DFT results

Crystal & System & Method & Remark & Acidity constant pK_a at 25 °C \\
\hline
solution-phase equilibrium [Ti(C₆H₇O₇)(OH)(H₂O)₃]²⁺ ⇌ [Ti(C₆H₆O₇)(OH)(H₂O)₂]⁺ + H⁺ + H₂O (solvent: water) & ligand, in any protonation state: citrate & r2SCAN-D4/SMD//B3LYP-D4 with 12 explicit outer waters & the same calculation in ωB97M-V/SMD missed its lab check; the method's mean absolute error on like measurements is 2.6 log units & -6.1 \\